Calculated properties

r2SCAN-L gives tetragonal Sr₂CrO₂Cl₂ (No. 139) (remark: not the ground state) a maximum local spin moment of 3.524 μ_B.

PET-OMat-S (machine-learned potential) predicts that cubic zinc(II) selenide (No. 225) (+1% biaxial strain in the (001) plane) has a lowest zone-center optical phonon frequency (negative if imaginary) of -72.63 cm⁻¹.

r2SCAN gives orthorhombic InGaB₂N₄ (No. 38) (+1.2% uniaxial strain along [010]) a lowest zone-center optical phonon frequency (negative if imaginary) of 62.33 cm⁻¹, a one-third of the trace of the high-frequency dielectric tensor of 5.911 and a mean long-wavelength refractive index of 2.431.

DD-PBE0 gives trigonal PbSiTeO₆ (No. 149) a computed energy gap of 4.55 eV.

PBEsol predicts that cubic Cs₂SrCdCl₆ (No. 225) (-0.8% biaxial strain in the (110) plane) has a computed energy gap of 4.22 eV.

HISS predicts that monoclinic Fr₆H₂BrCl₃ (No. 8) (-3% biaxial strain in the (100) plane) has a computed lowest direct band-gap energy E_dir of 4.019 eV, a total energy per atom referenced to zero strain of 3.877 meV/atom and a mean in-plane stress (negative in compression) of -0.497 GPa.

r2SCAN+rVV10 predicts that rhombohedral BaSn₂I₆ (No. 166) has a reciprocal of the direction-averaged inverse hole effective mass of 1.504 m_e.

r2SCAN predicts that Ca2ScNbO6 (R-3) has a lowest zone-center optical phonon frequency (negative if imaginary) of -97.74 cm⁻¹.

PBEsol predicts that tetragonal ordered Hg₀.₅Zn₀.₅Te (No. 122) (at 3 GPa) has a lowest zone-center optical phonon frequency (negative if imaginary) of 20.86 cm⁻¹.

WC predicts that rhombohedral Sn₃SbO₄F₃ (No. 146) has a heat of formation of -1.60 eV per atom.

LDA gives tetragonal SrAu₂GaSn (No. 119) a heat of formation of -0.57 eV per atom.

MACE-MPA-0 (machine-learned potential) predicts that tetragonal SrNi₂Si₂N (No. 139) (+3% uniaxial strain along [100], other dimensions held) has a lowest zone-center optical phonon frequency (negative if imaginary) of 105.1 cm⁻¹.

optB88-vdW gives cubic Ni₂Sn (No. 227) a cell volume per atom of 14.4 Å³/atom.

MS2 gives cubic CsRbCdZnF₆ (No. 216) a computed energy gap of 3.63 eV.

PBEsol gives tetragonal Pb₃HfTi₂O₉ (No. 99) a ΘD (elastic) of 278.4 K.

MACE-MPA-0 (machine-learned potential) gives AuInSn (Pmn21) a heat of formation of -0.14 eV per atom.